First-principles data

a-In-Zn-O (cation ratio In:Zn = 1:3), Zn atom (bonded to 3 O; to 4 O without the defect; 2.29 Å from the defect) at an O vacancy (charge 0; the missing O was bonded to 4 Zn; nearest metals Zn at 1.5 Å, Zn at 1.9 Å, Zn at 2.2 Å, Zn at 2.3 Å and Zn at 3.3 Å) / DFT-r2SCAN (remark: not checked against measurements; a learned potential made the glass; includes a lasting rearrangement of the glass; with the core hole its sign may differ) / initial-state chemical shift of the Zn 1s binding energy from its mean in the defect-free film 0.62 eV / defect-induced initial-state shift in the Zn 1s binding energy of the same atom 0.76 eV
low-density a-InGaZnO₄ (ρ = 4.75 g/cm³), Zn atom (bonded to 3 O; to 4 O without the defect; 2.59 Å from the defect) at an O vacancy holding two H (charge +2; as one H on metal and a hydroxyl; the missing O was bonded to 1 In, 1 Ga and 1 Zn; nearest metals Ga at 1.8 Å, In at 2.1 Å, Zn at 2.6 Å, Ga at 3.1 Å and Zn at 3.8 Å) / DFT-r2SCAN (remark: not checked against measurements; a learned potential made the glass; without the cell's charged background, about 0.2 eV higher per unit of positive charge; with the core hole its sign may differ) / initial-state chemical shift of the Zn 1s binding energy from its mean in the defect-free film 0.34 eV / defect-induced initial-state shift in the Zn 1s binding energy of the same atom 0.86 eV
amorphous In-Ga-Zn oxide (In:Ga:Zn = 1:1:2), Zn atom (bonded to 3 O and 1 H; to 5 O without the defect; 1.67 Å from the defect) at an O vacancy holding one H (charge +1; as H on metal; the missing O was bonded to 1 Ga and 2 Zn; nearest metals Zn at 1.7 Å, Zn at 1.8 Å, Ga at 2.6 Å, Zn at 3.1 Å and Ga at 3.2 Å) / DFT-r2SCAN (remark: not checked against measurements; a learned potential made the glass; without the cell's charged background, about 0.2 eV higher per unit of positive charge; with the core hole its sign may differ) / initial-state chemical shift of the Zn 1s binding energy from its mean in the defect-free film 0.15 eV / defect-induced initial-state shift in the Zn 1s binding energy of the same atom 0.78 eV
amorphous InGaZnO_x (In/Ga/Zn molar ratio 2/2/1), Zn atom (bonded to 4 O; to 5 O without the defect; 2.41 Å from the defect) at interstitial H (charge -1; as a hydroxyl; nearest metals Zn at 2.3 Å, Zn at 2.4 Å, Ga at 2.7 Å, Zn at 2.7 Å and Ga at 2.7 Å) / DFT-r2SCAN (remark: not checked against measurements; a learned potential made the glass; the structure isn't a minimum in HSE06; metals trap two of the electrons, and in HSE06 such forms are almost never as stable as charge +1; without the cell's charged background, about 0.2 eV higher per unit of positive charge; with the core hole its sign may differ) / initial-state chemical shift of the Zn 1s binding energy from its mean in the defect-free film -0.20 eV / defect-induced initial-state shift in the Zn 1s binding energy of the same atom -0.31 eV